hafnium molybdenum silicide (HfMo2Si6) in C222, orthorhombic was studied in GGA-PBEsol, where its energy of formation equals -0.5 eV/atom.

the Pt-Co-Al compound PtCo4Al7 in Pmmm, orthorhombic was studied in GGA-PBE, where its energy of formation equals -0.4 eV/atom.

Within GGA-PBE, Ru2GeSi in P2_1, monoclinic is found to have an energy of formation of -0.4 eV/atom.

the Mn-Fe-Co-Ni compound MnFeCo3Ni3 in P-4m2, tetragonal was studied in SevenNet-l3i5 (machine-learned potential), where its energy of formation equals 0.0 eV/atom.

rutile VO2 was studied in GGA-PBE, where its energy of formation equals -2.3 eV/atom. In experiments on it, the formation enthalpy is -713 kJ/mol, or -2.46 eV/atom (tetragonal).

Within PBE+D3(BJ), GeSSe in P-3m1, trigonal is found to have an energy of formation of -0.2 eV/atom.

Within MACE-MPA-0 (machine-learned potential), the Li-Fe-Pb compound Li6FePb2 in P-62m, hexagonal is found to have an energy of formation of 0.0 eV/atom.

zinc indium aluminum oxide (Zn2InAl3O8) in Cm, monoclinic was studied in PBEsol+D3 (remark: doubtful: it includes the strain energy of another functional's geometry), where its energy of formation equals -2.4 eV/atom.

palladium telluride (PdTe2) in Pa-3, cubic was studied in rev-vdW-DF2, where its energy of formation equals -0.3 eV/atom. In experiments on PdTe2 (P-3m1), the formation enthalpy is -75.75 kJ/mol, or -0.2617 eV/atom (298.15 K, solution calorimetry).

LaBiAl2O6 in P-3m1 was studied in MACE-MPA-0+D3(BJ) (machine-learned potential), where its energy of formation equals -2.7 eV/atom.

Within optB88-vdW, Sn2TaSe3Te3 in P3m1, trigonal is found to have an energy of formation of -0.3 eV/atom.

Within r²SCAN, Sc2InGaS6 in P-6m2 is found to have an energy of formation of -1.3 eV/atom.